Simulation summary

Within r²SCAN, ordered Mg$_{0.5}$Zn$_{0.5}$Ga in #62 is found to have a width of hyperbolic range of 0.00 eV and a mean interband ε2 from 800 to 2500 nm of 60.
Hf3RhC in Cmcm was studied in r²SCAN, where its width of hyperbolic range equals 0.00 eV and its mean interband ε2 from 800 to 2500 nm equals 37.